The reaction O-Ti(C5H5)(NMe2)2* + H2O → O-Ti(C5H5)(NMe2)(OH)* + HNMe2 (co-reactant's ligand exchange; following O-H* + TiCp(NMe2)3 → O-Ti(C5H5)(NMe2)2* + HNMe2; the grafted Ti is bonded to one O of the surface) on SiO2(101) (α-cristobalite, 4.9 single silanols/nm²) (A_cell = 1.63 nm²) was studied in r2SCAN+rVV10, where its vacuum-aligned highest occupied eigenvalue of the initial slab equals -5.41 eV, its vacuum-referenced LUMO level of the slab prior to the reaction equals -2.15 eV, its change in outward dipole moment per cell from the initial surface to the transition state equals 0.04 e Å and its Hirshfeld charge Q_Hirsh (reacting Ti, TS) equals 0.91 e.

Within r2SCAN+rVV10, the reaction I* + H* → HI(g) (recombinative desorption) at neighbouring atoms of two dimers in one row (Si-I and Ge-H) on otherwise clean 2×1-reconstructed Si(001) surface (A_cell = 2.36 nm²) (remark: its k-points omit Γ, so the gap may be too wide) is found to have a vacuum-aligned highest occupied eigenvalue of the initial slab of -5.29 eV and a vacuum-referenced LUMO level of the slab prior to the reaction of -4.71 eV.